Simulation summary

RbBTiO4 [F-43m, cubic]
functional: DFT-HSE06
theoretical lowest direct band-gap energy E_dir: 5.930 eV

LiAgBiAsO6 [R3]
functional: sX-LDA
remark: doubtful
mh* (harmonic average over directions): 2.203 m0

LiCu3TiTe4 [P-43m, cubic], +1.5% (111) biaxial strain
functional: DFT-r2SCAN
remark: without LO-TO splitting
maximum zone-center phonon frequency (no LO-TO splitting): 309 cm-1

BaLaCu2Ge2 [P4mm]
functional: PET-OMAD-S (machine-learned potential)
remark: without LO-TO splitting
maximum zone-center phonon frequency (no LO-TO splitting): 198 cm-1

NiSn4 [I4/mmm, tetragonal], +2.4% (001) biaxial strain
functional: optB88-vdW
mean atomic volume: 25.5 Å^3/atom

Y2Fe2CSi2 [C2/m], at 1.5 GPa
functional: DFT-HSE06
lowest ω_opt(Γ) (< 0 if imaginary): 159.4 cm-1

Li2GeSe2Te [Imm2, orthorhombic], -1.5% (001) biaxial strain
functional: HISS+SOC
theoretical VBM–CBM gap: 2.05 eV

BaFe2O6 [P-31m]
functional: LAK
remark: not the ground state
magnetic moment: 0.67 μB per atom

Hf2VMoGa2 [P-4m2, tetragonal]
functional: TM
mean atomic volume: 16.8 Å^3/atom

ScZr2MgN [P4/mmm, tetragonal]
functional: DFT-PBEsol
lowest ω_opt(Γ) (< 0 if imaginary): 182.4 cm-1

La3YSb2Se2 [Pm, monoclinic]
functional: PET-OMat-S (machine-learned potential)
mean atomic volume: 30.5 Å^3/atom

InSb, +2.4% [110] uniaxial strain
functional: DFT (LDA)
strain-induced change in total energy: 3.276 meV per atom
uniaxial stress (+ tensile, − compressive): 1.352 GPa

Nb4ZrS9Te [P3m1, trigonal]
functional: rVV10
remark: without LO-TO splitting
maximum zone-center phonon frequency (no LO-TO splitting): 368 cm-1

YNiSb [P63/mmc, hexagonal], using the YNiAs cell parameters
functional: DFT-r2SCAN
magnetic moment: 0.00 μB per atom

V2MoIr [Fm-3m, cubic]
functional: PET-OMat-S (machine-learned potential)
bulk modulus B0: 240 GPa

TiSn2 [Fddd, orthorhombic]
functional: optPBE-vdW
mean atomic volume: 21.7 Å^3/atom